Computed values

1. gaseous BH2(SiMe3), name: (trimethylsilyl)borane: ωB97X-D3(BJ) Hirshfeld charge on the B atom 0.07 e, Hirshfeld charge on each lone H on the central B -0.06 e, Hirshfeld charge on the trimethylsilyl ligand 0.05 e
2. ferroelectric orthorhombic (Pca2_1) Hf$_{0.5}$Zr$_{0.5}$O$_{2}$(001) sandwiched between short-circuited Si-terminated CoSi$_{2}$(001) electrodes, 8-cation-layer single-domain film, chemically ordered alloy, fluorite-type CoSi$_{2}$ electrodes strained to match it, atomically abrupt interfaces, cubic fluorite as the polarization reference: self-consistent HSE06 on r²SCAN+rVV10 geometries (remark: the same calculation in HSE06 missed its lab check; the electrode is strained by up to 5.1%; a hybrid is unreliable in the metal) electron barrier (interface that the polarization points away from) 1.98 eV, electron barrier (interface that the polarization points toward) 1.87 eV, hole barrier (interface that the polarization points away from) 3.76 eV, hole barrier (interface that the polarization points toward) 3.87 eV
3. benzene adsorbed on amorphous Si3N4 with 4.3 NH2 and 4.3 NH per nm², associative (non-dissociative) adsorption at 0.86 nm⁻²: ωB97M-V//r²SCAN+rVV10 (remark: not checked against measurements; one small patch, and a learned potential made the glass; the surface is metastable, as it has a lower form) adsorption energy (negative if bound) -0.59 eV
4. ZnInGaO4 (R3m), Au on Ga's site, ordered model, neutral: DFT-r2SCAN distance from Au to O (the 2 nearest O) 2.00 Å, stretching force constant between Au and O (the 2 nearest O) 13.9 eV/Å², distance from Au to O (the 3rd to 4th nearest O) 2.04 Å, stretching force constant between Au and O (the 3rd to 4th nearest O) 10.6 eV/Å², distance from Au to O (the 5th nearest O) 2.41 Å, stretching force constant between Au and O (the 5th nearest O) 1.3 eV/Å²
5. Be-doped polar orthorhombic Hf$_{0.5}$Zr$_{0.5}$O$_{2}$ (Pca2₁) with Be on 9.38% of cation sites and charge-compensating vacancies on 4.69% of O sites, unstressed, disorder represented by a single Zr$_{15}$Hf$_{14}$Be$_{3}$O$_{61}$ quasirandom cell: DFT-r2SCAN (remark: not checked against measurements) lattice constant a 5.246 Å, lattice constant b 5.019 Å, lattice constant c 5.088 Å
6. bixbyite In$_{2}$O$_{3}$, Cu$_\text{In}$, 1 × 10²⁰ cm⁻³ defects in the +2 charge state on S$_{6}$ indium sites, excluding phonon scattering by free carriers: PBEsol (partly with r²SCAN force constants) + T-matrix and Boltzmann transport (remark: the same calculation in r2SCAN missed its lab check on dopants that give free carriers; the defect's scattering is probably a little low; sensitive to a small gap between the defect's levels) lattice thermal conductivity at 200 K 18.6 W/(m K), lattice thermal conductivity at 400 K 8.55 W/(m K), lattice thermal conductivity at 600 K 5.80 W/(m K)
7. aqueous conversion of [Ce(C3H2O4)(OH)(H2O)6] (dodecahedral, doublet, ligand bound by 1 carboxyl O) to [Ce(C3H2O4)(OH)(H2O)3] (octahedral, doublet, ligand bound by 2 carboxyl O), balanced by liquid water; ligand, in any protonation state: malonate: ωB97M-V/SMD//B3LYP-D4 with no outer waters (remark: not checked against measurements) standard Gibbs energy change at 25 °C -12.2 kJ/mol
8. an isolated pair of neutral Xe and Pb atoms, lowest electronic state found, spin-unrestricted: scalar-relativistic r²SCAN expectation value of S² (1.5 Å apart) 2.01, expectation value of S² (1.6 Å apart) 2.01, expectation value of S² (1.8 Å apart) 2.01, expectation value of S² (2 Å apart) 2.01, expectation value of S² (2.2 Å apart) 2.01, expectation value of S² (2.4 Å apart) 2.01
9. Cl-terminated Si(100)-(2×1), one Cl per dimer atom, etch step (*Ge)2(*GeCl)SiCl + Cl(g) → (*Ge)2SiCl2 + *GeCl• (Cl• breaking the Si-Ge dimer bond, from the Si side; Ge in place of three of the site's Si neighbours), 1.18 nm² surface cell: HSE06-D3(BJ)//r²SCAN+rVV10 (remark: this method missed its lab check on barriers; its electronic state is in doubt; other bonds change too; semilocal DFT tends to lower or remove radicals' barriers; the etchant has already bound at the start; the saddle covers only part of the step; the saddle may be that of another motion) reverse barrier 0.96 eV
10. vacuum-separated HfO$_{2}$ (111) slab containing 5 cation planes and constructed from the cubic structure (space group Fm-3m), in-plane lattice relaxed, with areas as cut, bare, held to its symmetry: LDA on r²SCAN+rVV10 geometries (remark: not checked against measurements) energy of the crystal that it was cut from relative to the bulk monoclinic (P21/c) phase 166.0 meV per cation
11. amorphous indium-zinc oxide (1:2 In:Zn), O atom (of a hydroxyl; neighbours Zn at 1.98 Å (which has 4 O), Zn at 2.10 Å (5 O), Zn at 2.14 Å (5 O); H at 0.986 Å; 0.99 Å from the defect) at interstitial H (charge -1; as a hydroxyl; nearest metals Zn at 2.3 Å, Zn at 2.6 Å, Zn at 2.6 Å, Zn at 2.6 Å and Zn at 2.7 Å): LAK ΔSCF on r²SCAN geometries (remark: a learned potential made the glass; it may ionize in a larger cell; metals trap two of the electrons, and in HSE06 such forms are almost never as stable as charge +1; without the cell's charged background, about 0.2 eV higher per unit of positive charge) core-level O 1s binding-energy shift (relative to its element's mean in the defect-free film) 1.47 eV
12. bond-breaking step that turns adsorbed CH$_{3}$CN into adsorbed CH$_{2}$CN plus hydrogen adatom on Ni/Si-terminated NiSi(111): optB88-vdW//rev-vdW-DF2 (remark: not checked against measurements) reaction energy (each species adsorbed separately) -0.12 eV
13. the reaction NH3* + O* → NH2* + OH* on Rh(111): optB88-vdW//rev-vdW-DF2 (remark: not checked against measurements) reaction energy (each species adsorbed separately) 0.44 eV
14. amorphous Ta$_{2}$O$_{5}$ surface with an OH density of 4.7 nm⁻², reaction O-Hf(NEtMe)3* + H2O → O-Hf(NEtMe)2(OH)* + HNEtMe (co-reactant's ligand exchange; following O-H* + Hf(NEtMe)4 → O-Hf(NEtMe)3* + HNEtMe; the grafted Hf is bonded to one O and one OH of the surface), 1.27 nm² surface cell: HSE06-D3(BJ)//r²SCAN+rVV10 (remark: r2SCAN+rVV10 missed its lab check on barriers; a barrierless path may exist; a higher saddle may lie on the way; one patch of a glass that a learned potential made) activation barrier (from the adsorbed state) 0.80 eV, transition-state energy (relative to the separated reactants) -0.05 eV, reverse barrier (from the adsorbed products) 0.94 eV, overall barrier (largest rise from any state to a later one, desorption included) 0.89 eV
15. amorphous oxide with a metal composition of In:Ga:Zn = 4:1:1, O atom (neighbours In at 2.10 Å (which has 4 O), In at 2.12 Å (4 O), In at 2.27 Å (6 O), In at 2.36 Å (6 O); 2.73 Å from the defect) at an O vacancy (charge +1; the missing O was bonded to 4 In; nearest metals In at 1.8 Å, In at 2.1 Å, In at 2.2 Å, In at 2.6 Å and In at 3.6 Å): DFT-r2SCAN (remark: not checked against measurements; a learned potential made the glass; this form is never the stable one in HSE06) isotropic ¹⁷O hyperfine coupling -58.4 MHz, principal ¹⁷O hyperfine value (smallest in size) -46.0 MHz, principal ¹⁷O hyperfine value (middle in size) -46.3 MHz, principal ¹⁷O hyperfine value (largest in size) -82.8 MHz
16. zinc-blende GaAs (F-43m), B on Ga's site next to a vacancy of As, in its lowest form at each charge: DFT-r2SCAN lowest principal value of the elastic dipole (positive if it expands the crystal) (charge +1, Fermi level at the valence band top) -19.7 eV, middle principal value of the elastic dipole (positive if it expands the crystal) (charge +1, Fermi level at the valence band top) -10.3 eV, highest principal value of the elastic dipole (positive if it expands the crystal) (charge +1, Fermi level at the valence band top) -1.6 eV
17. Au adatom on a free-standing 1T-HfS$_{2}$ monolayer containing a single top-layer S vacancy, relaxed adsorption geometry, approach from above, periodic sheet of 47 atoms: r²SCAN+rVV10 (remark: the spin state depends on the k-mesh) highest filled level relative to the vacuum (on the atom's side) -5.04 eV, lowest empty level relative to the vacuum (on the atom's side) -4.91 eV
18. Cu2O(100) with 5.6 bridging OH per nm² (a model of copper's native oxide) versus amorphous SiO2 with 4.1 OH per nm², initial uptake of (cyclopentadienyl)tris(dimethylamido)hafnium with no inhibitor, precursor at 10 Pa: transition-state theory on optB88-vdW//r²SCAN+rVV10 (no better than guessing on published processes) (remark: r2SCAN+rVV10 missed its lab check on sticking probabilities; first steps on ideal surfaces, not a film's selectivity; one patch of a glass that a learned potential made; the slab has a lower form; this approach missed its lab check on selectivity) log10 of the uptake rate on oxidised Cu over that on SiO2 (150 °C) 0.0, log10 of the uptake rate on oxidised Cu over that on SiO2 (250 °C) 0.0, log10 of the uptake rate on oxidised Cu over that on SiO2 (350 °C) -0.4
19. adlayer of CO on the Al-terminated (110) surface of Al$_{3}$Ta, surface cell area 1.4 nm²: optB88-vdW//rev-vdW-DF2 (remark: not checked against measurements; at best metastable in rev-vdW-DF2) mean adsorption energy per adsorbate (negative if bound) (13.6 per nm²) -0.62 eV
20. SiO$_{2}$ (amorphous, dried, strained exposed Si, 1.4 free OH/nm²), reaction SnCl4 → SnCl3* + Cl*, 1.45 nm² slab cell, gas phase at 10 Pa: transition-state theory on optB88-vdW//r²SCAN+rVV10 (remark: r2SCAN+rVV10 missed its lab check on sticking probabilities; an unconfirmed saddle; one patch of a glass that a learned potential made; the product can fall back, so it assumes a further step that takes 1 s; the slab has a lower form; with estimated vibrations) log10 of the net rate per site in s⁻¹, ignoring competing reactions (150 °C) 1.0, log10 of the net rate per site in s⁻¹, ignoring competing reactions (250 °C) -1.7, log10 of the net rate per site in s⁻¹, ignoring competing reactions (350 °C) -3.5, log10 of the net rate per site in s⁻¹, ignoring competing reactions (450 °C) -4.8
21. initially pristine α-Al$_{2}$O$_{3}$(0001) after substitution of 2 F for each of 5.1 O atoms per nm², reaction O(surface) + 2 HF(g) → 2 F(surface) + H2O(g), 1.37 nm² surface cell: HSE06//r²SCAN+rVV10 (remark: not checked against measurements) mean reaction energy (from zero up to this coverage) -2.41 eV, mean reaction energy (from 2.9 per nm² up to this coverage) -2.01 eV
22. Al$_{4}$NiY (Cmcm, No. 63), r2SCAN-optimized geometry with lattice parameters a < c < b: DFT-r2SCAN ballistic conductance per area (across the (111) plane) 0.523 ×10¹⁵ S/m²
23. gaseous Ni(dmamp)2, name: bis(1-dimethylamino-2-methyl-2-propoxo)nickel: ωB97M-V without VV10//ωB97X-D3(BJ) (remark: not checked against measurements) mean static electronic polarizability 29.0 Å³
24. an O vacancy with added H near the interface of amorphous Al2O3 on bixbyite In2O3(001), 7.3 Å into the bixbyite In2O3 from interface 1: TASK (remark: one site in one model; shallow levels aren't counted; the passivant doesn't stay bonded at the defect; its depth differs with its charge) stable charge with the Fermi level at the VBM of bixbyite In2O3 3 e, stable charge with the Fermi level at the CBM of bixbyite In2O3 1 e
25. ferroelectric NbLiO$_{3}$ (R3c, No. 161), Cr$_\text{Li}$: DFT-HSE06 (remark: a further charge may be stable; this method missed its lab check) highest stable charge 5 e, lowest stable charge 0.00 e
26. OSG (SiCOH) with one methyl group per Si atom (modeled as Si$_{22}$C$_{22}$O$_{33}$H$_{66}$), reaction Si-O + HF → Si-F + H-O of one molecule with one Si-O bond, scissile bond 1.63 Å, one site picked for low product energy, Si reaction center bound to 3 O and 1 C, departing O bound to 2 Si at 135° from the scissile bond: PBE0-D3(BJ) on r²SCAN+rVV10 geometries (remark: the glass is a bond-switching model) calculated gap of the cell at Γ (before the molecule comes) 7.66 eV, calculated gap of the cell at Γ (with the molecule beside it, before it reacts) 7.64 eV, calculated gap of the cell at Γ (at the transition state) 7.64 eV, calculated gap of the cell at Γ (in the product) 7.63 eV
27. anatase TiO2 with 1 Y for Ti and 1 interstitial H in 8 formula units, lowest arrangement found, stress-free: HSE06 on r²SCAN+rVV10 geometries (remark: the same calculation in r2SCAN+rVV10 missed its lab check; these methods wrongly put other TiO2 phases below rutile) energy relative to the rutile phase -73.6 meV per formula unit
28. gas-phase dissociation IMe → C4H5N2 (SMILES C[N+]1=[C-][N]C=C1) + CH3, parent molecule: 1,3-dimethylimidazol-2-ylidene: B2GP-PLYP-D3(BJ)//ωB97X-D3(BJ) (remark: not checked against measurements) bond dissociation energy at 0 K 3.15 eV
29. amorphous oxide with a metal composition of In:Ga:Zn = 2:1:1, In atom (bonded to 5 O and 1 H; to 6 O without the defect; 2.12 Å from the defect) at an O vacancy holding one H (charge +1; as H on metal; the missing O was bonded to 2 In and 2 Zn; nearest metals Zn at 2.0 Å, In at 2.2 Å, In at 2.2 Å, Zn at 2.5 Å and Zn at 3.5 Å): DFT-r2SCAN (remark: such values missed their lab check, which had only other elements; a learned potential made the glass) quadrupole coupling C_Q of ¹¹⁵In -104 MHz, field-gradient asymmetry η 0.16
30. Si$_{2}$H$_{6}$ adsorbed on the Mo-precovered (19.4 nm⁻²), Si-terminated (112) surface of tetragonal MoSi$_{2}$, surface cell area 1.24 nm²: rev-vdW-DF2 (remark: this method missed its lab check on clean surfaces; the surface itself rearranges; the layer rearranges into a lower form than its reference; an adsorbed state may be short-lived; it may split as it lands; it binds differently on the clean surface) change in adsorption energy from the clean surface (positive if weaker) -2.93 eV
31. AlH$_{3}$Br(ads) → AlH$_{3}$(ads) + Br(ads) on Al-terminated Al$_{3}$Ti(110): r²SCAN+rVV10//rev-vdW-DF2 (remark: this method puts whole depositions too far uphill) reaction energy (each species adsorbed separately) 0.12 eV
32. Zr-alloyed anatase TiO$_{2}$ with 1 Zr on the Ti sublattice per 8 formula units, (101) film at -2% biaxial strain, space group Cm, the ideal anatase cell's axes: PBEsol on r²SCAN+rVV10 geometries (remark: not checked against measurements) mean Born effective charge of Ti along a 6.19 e, mean Born effective charge of Ti along b 6.66 e, mean Born effective charge of Ti along c 5.48 e, mean Born effective charge of Zr along a 5.77 e, mean Born effective charge of Zr along b 6.01 e, mean Born effective charge of Zr along c 5.76 e